First-principles data

r²SCAN (on a learned potential's structures, which DFT didn't relax again where its forces were small, with any size correction from that potential's own relaxations) gives Al$_2$Ba$_2$I (P6$_3$/mmc) a migration energy E$_m$ of He_i along the easiest route of 0.42 eV.

r²SCAN predicts that IrCu3 (R-3m) has a density ρ of 12.80 g/cm3, an energy relative to competing phases of 53 meV/atom, a cohesion energy of 4.65 eV/atom and a DOS at the Fermi level of 0.51 per eV per atom.

r²SCANh predicts that BiCu16P15N32 (I-4) has a theoretical energy gap including spin-orbit interaction of 1.32 eV, a density ρ of 5.66 g/cm3 and an energy relative to competing phases of 85 meV/atom.

r²SCAN predicts that RuWP (Pnma) has a B$_0$ of 300 GPa.

derived from HSE06, and from the study of doping limits (r²SCAN, against HSE06's band edges) predicts that ZnTe (zinc telluride) (F$\bar{4}$3m) has a Fermi energy range ΔE$_F$ between the two doping limits of 2.35 eV.

r²SCAN gives the (01-12) surface of AlVO3 (R3c) a surface energy per unit area of 1.50 J m⁻².

HSE06, as a correction to r²SCAN predicts that the (0001) hexagonal perovskite Nb$_4$Ba$_5$O$_{15}$ surface has a HSE06 electron affinity of 1.71 eV and an ionisation energy (IE) of the most stable crystal face calculated with HSE06 of 5.96 eV.

r²SCAN+rVV10 gives OsPd$_8$Se$_{15}$ (R3) a heat of formation of -0.17 eV/atom.

r²SCAN predicts that ScZn2 (P6/mmm) has a density ρ of 5.69 g/cm3, an energy relative to competing phases of -32 meV/atom, a cohesion energy of 2.73 eV/atom and a DOS at the Fermi level of 0.55 per eV per atom.

r²SCAN gives Li4IrO4 (I4/m) a density ρ of 5.03 g/cm3, an energy relative to competing phases of 24 meV/atom and a cohesion energy of 4.44 eV/atom.

r²SCAN gives the (001) surface of CrO2 (Pnma) a vacuum work function of 6.42 eV.

r²SCAN gives interstitial N in Zr3Ni6Al2 (Im-3m) a binding energy of a single interstitial N atom of 4.14 eV, an effective volume of one added nitrogen atom of -3.0 Å³ and a M$_{tot}$(host cell + one N atom) − M$_{tot}$(host cell) of 0.00 μB.